DFT results

Q: What does r2SCAN molecular dynamics give for one impact of a neutral 25 eV Kr atom on adsorbate-free monoclinic HfO2(-111) (impacting along the normal, with in-plane distances of 0.80 Å from O (1.2 Å below the surface top) and 1.59 Å from Hf (1.2 Å below the surface top), at 0 K) (remark: one trajectory, not a mean)?
A: The greatest depth of the Kr (below the host's highest atom, negative above it) is 0.69 Å, the closest approach of the projectile to any Hf atom is 1.95 Å, the closest approach of the projectile to any O atom is 1.96 Å, the greatest recoil energy of any of the slab's O atoms is 4.72 eV and the greatest recoil energy of any of the slab's Hf atoms is 4.75 eV.